Formula	Space group	Theory	Result	experiment
tetragonal Y2Sc	No. 139	DFT (r2SCAN)	calculated band-gap energy 0.00 eV	-
monoclinic sodium orthoniobate	No. 12	DFT (r2SCAN)	elastic shear modulus 49.8 GPa; tensile modulus 122 GPa; transverse contraction ratio 0.23; ρ 3.87 g/cm³; bulk modulus (K) 74.8 GPa; A^U 0.38	density 3.84 g/cm³ (monoclinic)
monoclinic RbFeScF6	No. 5	r²SCAN+U shifted to the HSE06 gap	refractive index at 589 nm approximately along c* 1.43; refractive index at 589 nm for light polarized along b 1.45; RI at 589 nm (vibration direction 7° from a) 1.45	-
monoclinic C10H14MnO12	No. 15	hybrid DFT (HSE06)	maximum absolute site-projected moment within Mn spheres 4.28 μ_B	-